[r2SCAN] low-density a-InGaZnO₄ model with ρ = 5.24 g·cm⁻³, Zn atom (bonded to 4 O; 2.44 Å from the defect) at interstitial H (charge -1; as a hydroxyl; nearest metals Zn at 2.4 Å, Ga at 2.6 Å, In at 2.6 Å, In at 2.7 Å and Ga at 2.9 Å) (remark: not checked against measurements; a learned potential made the glass; metals trap two of the electrons, and in HSE06 such forms are almost never as stable as charge +1; without the cell's charged background, about 0.2 eV higher per unit of positive charge; with the core hole its sign may differ): initial-state Zn 1s binding-energy shift (relative to its element's mean in the defect-free film) = 0.20 eV, initial-state Zn 1s binding-energy shift (relative to the same atom without the defect) = 0.47 eV
[r2SCAN] amorphous In-Zn-O with In:Zn = 1:3, Zn atom (bonded to 4 O; 3.73 Å from the defect) at an O vacancy (charge 0; the missing O was bonded to 1 In and 3 Zn; nearest metals In at 1.7 Å, Zn at 1.8 Å, Zn at 1.9 Å, Zn at 2.3 Å and Zn at 3.4 Å) (remark: not checked against measurements; a learned potential made the glass; with the core hole its sign may differ): initial-state Zn 1s binding-energy shift (relative to its element's mean in the defect-free film) = 0.06 eV, initial-state Zn 1s binding-energy shift (relative to the same atom without the defect) = -0.47 eV
[r2SCAN] amorphous InGaZnO_x (In/Ga/Zn molar ratio 5/1/6), Zn atom (bonded to 4 O; 3.58 Å from the defect) at an O vacancy (charge +2; the missing O was bonded to 1 In, 1 Ga and 2 Zn; nearest metals Zn at 2.0 Å, Ga at 2.1 Å, In at 2.3 Å, Zn at 2.8 Å and Zn at 3.0 Å) (remark: not checked against measurements; a learned potential made the glass; without the cell's charged background, about 0.2 eV higher per unit of positive charge; with the core hole its sign may differ): initial-state Zn 1s binding-energy shift (relative to its element's mean in the defect-free film) = -0.03 eV, initial-state Zn 1s binding-energy shift (relative to the same atom without the defect) = 0.28 eV
[r2SCAN] amorphous In-Ga-Zn oxide (In:Ga:Zn = 1:1:2), Zn atom (bonded to 4 O and 1 H; to 4 O without the defect; 2.09 Å from the defect) at interstitial H (charge -1; as H on metal; nearest metals Ga at 1.6 Å, Zn at 2.1 Å, Zn at 3.0 Å, In at 3.2 Å and Zn at 3.3 Å) (remark: not checked against measurements; a learned potential made the glass; usually not the lowest form at this charge; includes a lasting rearrangement of the glass; without the cell's charged background, about 0.2 eV higher per unit of positive charge; with the core hole its sign may differ): initial-state Zn 1s binding-energy shift (relative to its element's mean in the defect-free film) = 0.32 eV, initial-state Zn 1s binding-energy shift (relative to the same atom without the defect) = 0.40 eV
[r2SCAN] amorphous In-Zn-O with In:Zn = 1:5, Zn atom (bonded to 4 O; 3.85 Å from the defect) at interstitial H (charge -1; as a hydroxyl; nearest metals Zn at 2.3 Å, Zn at 2.4 Å, Zn at 2.4 Å, Zn at 2.5 Å and In at 2.8 Å) (remark: not checked against measurements; a learned potential made the glass; it may ionize in a larger cell; metals trap two of the electrons, and in HSE06 such forms are almost never as stable as charge +1; without the cell's charged background, about 0.2 eV higher per unit of positive charge; with the core hole its sign may differ): initial-state Zn 1s binding-energy shift (relative to its element's mean in the defect-free film) = 0.12 eV, initial-state Zn 1s binding-energy shift (relative to the same atom without the defect) = 0.07 eV
[r2SCAN] amorphous In-Ga-Zn oxide (In:Ga:Zn = 1:3:6), Zn atom (bonded to 4 O; 3.54 Å from the defect) at an O vacancy (charge 0; the missing O was bonded to 2 Ga and 1 Zn; nearest metals Ga at 1.3 Å, Ga at 1.3 Å, Zn at 3.0 Å, Zn at 3.0 Å and Zn at 3.5 Å) (remark: not checked against measurements; a learned potential made the glass; includes a lasting rearrangement of the glass; with the core hole its sign may differ): initial-state Zn 1s binding-energy shift (relative to its element's mean in the defect-free film) = 0.06 eV, initial-state Zn 1s binding-energy shift (relative to the same atom without the defect) = -0.12 eV
[r2SCAN] amorphous InGaZnO_x (In/Ga/Zn molar ratio 2/1/1), Zn atom (bonded to 4 O; 3.49 Å from the defect) at an O vacancy (charge 0; the missing O was bonded to 2 Ga and 1 Zn; nearest metals Zn at 1.5 Å, Ga at 1.6 Å, Ga at 2.3 Å, Ga at 2.5 Å and Ga at 3.4 Å) (remark: not checked against measurements; a learned potential made the glass; with the core hole its sign may differ): initial-state Zn 1s binding-energy shift (relative to its element's mean in the defect-free film) = 0.15 eV, initial-state Zn 1s binding-energy shift (relative to the same atom without the defect) = -0.04 eV
[r2SCAN] amorphous InGaZnO_x (In/Ga/Zn molar ratio 3/1/2), Zn atom (bonded to 3 O; to 4 O without the defect; 2.23 Å from the defect) at interstitial H (charge -1; as a hydroxyl; nearest metals Zn at 2.2 Å, In at 2.4 Å, In at 2.6 Å, In at 2.7 Å and Ga at 3.0 Å) (remark: not checked against measurements; a learned potential made the glass; metals trap two of the electrons, and in HSE06 such forms are almost never as stable as charge +1; without the cell's charged background, about 0.2 eV higher per unit of positive charge; with the core hole its sign may differ): initial-state Zn 1s binding-energy shift (relative to its element's mean in the defect-free film) = 0.50 eV, initial-state Zn 1s binding-energy shift (relative to the same atom without the defect) = 0.42 eV
[r2SCAN] amorphous InGaZnO_x (In/Ga/Zn molar ratio 1/1/4), Zn atom (bonded to 5 O; to 4 O without the defect; 3.85 Å from the defect) at an O vacancy holding two H (charge +2; as one H on metal and a hydroxyl; the missing O was bonded to 2 Ga and 1 Zn; nearest metals Ga at 1.8 Å, Zn at 1.9 Å, Ga at 2.0 Å, Ga at 3.2 Å and Ga at 3.4 Å) (remark: not checked against measurements; a learned potential made the glass; without the cell's charged background, about 0.2 eV higher per unit of positive charge; with the core hole its sign may differ): initial-state Zn 1s binding-energy shift (relative to its element's mean in the defect-free film) = -0.10 eV, initial-state Zn 1s binding-energy shift (relative to the same atom without the defect) = -0.19 eV
[r2SCAN] amorphous Ga-Zn-O with Ga:Zn = 1:2, Zn atom (bonded to 4 O; 3.59 Å from the defect) at an O vacancy holding two H (charge +2; as one H on metal and a hydroxyl; the missing O was bonded to 1 Ga and 3 Zn; nearest metals Ga at 1.9 Å, Zn at 1.9 Å, Zn at 2.1 Å, Zn at 2.8 Å and Zn at 3.3 Å) (remark: not checked against measurements; a learned potential made the glass; without the cell's charged background, about 0.2 eV higher per unit of positive charge; with the core hole its sign may differ): initial-state Zn 1s binding-energy shift (relative to its element's mean in the defect-free film) = 0.18 eV, initial-state Zn 1s binding-energy shift (relative to the same atom without the defect) = 0.32 eV
[r2SCAN] amorphous InGaZnO_x (In/Ga/Zn molar ratio 1/2/1), Zn atom (bonded to 3 O and 1 H; to 4 O without the defect; 1.69 Å from the defect) at an O vacancy holding two H (charge 0; as two H on metals; the missing O was bonded to 1 Ga and 3 Zn; nearest metals Zn at 1.7 Å, Zn at 1.9 Å, Zn at 1.9 Å, Ga at 2.4 Å and In at 3.5 Å) (remark: not checked against measurements; a learned potential made the glass; includes a lasting rearrangement of the glass; with the core hole its sign may differ): initial-state Zn 1s binding-energy shift (relative to its element's mean in the defect-free film) = 0.52 eV, initial-state Zn 1s binding-energy shift (relative to the same atom without the defect) = 0.74 eV
[r2SCAN] amorphous InGaZnO_x (In/Ga/Zn molar ratio 3/1/1), Zn atom (bonded to 4 O; 2.64 Å from the defect) at an O vacancy (charge 0; the missing O was bonded to 1 In and 2 Ga; nearest metals Ga at 1.6 Å, In at 1.7 Å, Ga at 2.4 Å, Zn at 2.6 Å and In at 3.4 Å) (remark: not checked against measurements; a learned potential made the glass; with the core hole its sign may differ): initial-state Zn 1s binding-energy shift (relative to its element's mean in the defect-free film) = 0.01 eV, initial-state Zn 1s binding-energy shift (relative to the same atom without the defect) = 0.16 eV